Computed values

formula & space group & theory & net moment [μB/atom] & experiment \\
\hline
K2AgCl4 & P4/mmm & r2SCAN+rVV10 & 0.00 & - \\
YZrFe6B4 & Pmmm & r2SCAN & 0.77 & - \\
TlTcHBr6 & P1 & r2SCAN+rVV10 & 0.00 & - \\
Ga1 La10 Si5 & C2, No. 5 & r2SCAN & 0.00 & - \\
AgVSe2 & Pbcm & r2SCAN & 0.00 & - \\
Fe3 Sc1 Ti2 & P4/mmm, No. 123 & r2SCAN & 0.46 & - \\
NpNi2 & Fd-3m & r2SCAN & 0.00 & saturation moment per atom 0.333 μB (cubic Laves phase (MgCu2 type), magnetization) \\
Ce3 In1 Na3 S8 & R-3m, No. 166 & r2SCAN+rVV10 & 0.00 & - \\
Co3 Cu1 Mg2 & R-3m, No. 166 & r2SCAN & 0.74 & - \\
EuMgRh & P-62m & r2SCAN & 2.32 & - \\
LiCuPtO4 & Imma & r2SCAN+U & 0.00 & - \\
nickel selenide & R-3m, No. 166 & r2SCAN+rVV10 & 0.00 & - \\
Pd8 Ru1 & I4/mmm, No. 139 & r2SCAN & 0.62 & - \\
Ce5 S6 Th1 & C2/m, No. 12 & r2SCAN & 0.00 & - \\
Hf2CoIn & C2/m & r2SCAN & 0.00 & - \\
Na4NiF6 & R-3c & r2SCAN+U & 0.18 & - \\